Simulation summary

Within r²SCAN+rVV10, an unsupported 12-cation-layer (001) slab cleaved from ferroelectric o-HfO₂ (Pca21) (polar direction c, 26 Å² surface cell with 1 F⁻ attached to the positive face and 1 O exchanged for F on the negative face) (remark: not checked against measurements) is found to have a cation interlayer relaxation Δd_1,2 vs. bulk (counted from the P+ surface) of -5.5 %, a cation interlayer relaxation Δd_2,3 vs. bulk (counted from the P+ surface) of -0.8 %, a cation interlayer relaxation Δd_3,4 vs. bulk (counted from the P+ surface) of -0.5 %, a cation interlayer relaxation Δd_4,5 vs. bulk (counted from the P+ surface) of -0.2 %, a cation interlayer relaxation Δd_5,6 vs. bulk (counted from the P+ surface) of -0.2 % and a cation interlayer relaxation Δd_6,7 vs. bulk (counted from the P+ surface) of -0.1 %. Within r²SCAN+rVV10, a freestanding (010)-oriented monoclinic ZrO₂ (P21/c) thin film with a thickness of 12 cation layers (clean slab) (remark: this method missed its lab check) is found to have a percent change in the distance between cation planes 1 and 2 with respect to the bulk (counting inward from each surface and averaging the two) of -7.9 %, a percent change in the distance between cation planes 2 and 3 with respect to the bulk (counting inward from each surface and averaging the two) of 1.6 %, a percent change in the distance between cation planes 3 and 4 with respect to the bulk (counting inward from each surface and averaging the two) of -0.4 %, a percent change in the distance between cation planes 4 and 5 with respect to the bulk (counting inward from each surface and averaging the two) of 0.2 %, a percent change in the distance between cation planes 5 and 6 with respect to the bulk (counting inward from each surface and averaging the two) of 0.0 % and a percent change in the distance between cation planes 6 and 7 with respect to the bulk (counting inward from each surface and averaging the two) of 0.0 %. an unsupported 6-cation-layer (010) slab cleaved from ferroelectric o-Hf₀.₅Zr₀.₅O₂ (Pca21) (polar direction c, Hf/Zr/Hf/Zr plane sequence, each surface loses 2 O and gains as many NH per 27 Å² cell) was studied in r²SCAN+rVV10 (remark: not checked against measurements), where its percent change in the distance between cation planes 1 and 2 with respect to the bulk (counting inward from each surface and averaging the two) equals -6.8 %, its percent change in the distance between cation planes 2 and 3 with respect to the bulk (counting inward from each surface and averaging the two) equals -0.1 % and its percent change in the distance between cation planes 3 and 4 with respect to the bulk (counting inward from each surface and averaging the two) equals -0.8 %. Within r²SCAN+rVV10, a (100) slab in vacuum with 6 cation layers cleaved from bulk α-PbO₂-type TiO₂ (space group Pbcn) (bare slab, Miller indices for a 4.5 × 5.5 × 4.9 Å cell) (remark: this method missed its lab check) is found to have a percent change in the distance between cation planes 1 and 2 with respect to the bulk (counting inward from each surface and averaging the two) of -1.3 %, a percent change in the distance between cation planes 2 and 3 with respect to the bulk (counting inward from each surface and averaging the two) of -0.5 % and a percent change in the distance between cation planes 3 and 4 with respect to the bulk (counting inward from each surface and averaging the two) of -0.2 %.